Simulation summary

compound & space group & case & functional & result \\
\hline
Pd6SiSe2 & P-62m & spin-orbit: if heavy & r2SCAN & r2SCAN resistivity of a square wire of width 8 nm at 300 K, including any spin-orbit correction 97.1 micro-ohm cm \\
ScCaSrN2 & P3m1 & spin-orbit: if heavy & r2SCAN & r2SCAN resistivity of a square wire of width 8 nm at 300 K, including any spin-orbit correction 24.1 micro-ohm cm \\
BeZrSi & P6_3/mmc & spin-orbit: if heavy & r2SCAN & r2SCAN resistivity of a square wire of width 8 nm at 300 K, including any spin-orbit correction 59.3 micro-ohm cm \\
L12 PdCu3 & Pm-3m & spin-orbit: if heavy & r2SCAN & r2SCAN resistivity of a square wire of width 8 nm at 300 K, including any spin-orbit correction 12.5 micro-ohm cm \\
CuBe7Al & I41md & spin-orbit: if heavy & r2SCAN & r2SCAN resistivity of a square wire of width 8 nm at 300 K, including any spin-orbit correction 29.9 micro-ohm cm \\
CdAg4Ba & P-6m2 & spin-orbit: if heavy & r2SCAN & r2SCAN resistivity of a square wire of width 8 nm at 300 K, including any spin-orbit correction 13.6 micro-ohm cm \\
CrMoC2 & P-6m2 & spin-orbit: if heavy & r2SCAN & r2SCAN resistivity of a square wire of width 8 nm at 300 K, including any spin-orbit correction 21.2 micro-ohm cm \\
MgSc3O & Pm-3m & spin-orbit: if heavy & r2SCAN & r2SCAN resistivity of a square wire of width 8 nm at 300 K, including any spin-orbit correction 57.1 micro-ohm cm \\
AlY2LiB8 & Amm2 & spin-orbit: if heavy & r2SCAN & r2SCAN resistivity of a square wire of width 8 nm at 300 K, including any spin-orbit correction 14.3 micro-ohm cm \\
Pd3Zn & P4/mmm & spin-orbit: if heavy & r2SCAN & r2SCAN resistivity of a square wire of width 8 nm at 300 K, including any spin-orbit correction 10.7 micro-ohm cm \\
PdRhMg4 & P4/nbm & - & r2SCAN & r2SCAN resistivity of a square wire of width 8 nm at 300 K, including any spin-orbit correction 21.8 micro-ohm cm; Drude transport lifetime τtr at T = 300 K 23.0 fs; ρph(77 K) from Ziman's formula (r2SCAN, with any SOC correction) 0.88 micro-ohm cm; plasma energy ħω_p (r2SCAN) 5.95 eV; relative increase in electron-phonon resistivity with temperature at 300 K in r²SCAN (spin-orbit correction included, if any) 0.368 % per K; r2SCAN electrical resistivity anisotropy ratio (max/min, including any SOC correction) 2.11 \\
Ga3SrBa & Cmcm & - & r2SCAN & r2SCAN resistivity of a square wire of width 8 nm at 300 K, including any spin-orbit correction 89.3 micro-ohm cm; electron Drude lifetime τD at T = 300 K from r2SCAN, with spin–orbit correction if any 6.3 fs; ρph(77 K) from Ziman's formula (r2SCAN, with any SOC correction) 31.76 micro-ohm cm; Drude plasma energy at the r2SCAN level, with any correction for the spin-orbit interaction 2.21 eV; relative increase in electron-phonon resistivity with temperature at 300 K in r²SCAN (spin-orbit correction included, if any) 0.347 % per K; ratio of the resistivity along the least conductive direction to that along the most conductive 13.92 \\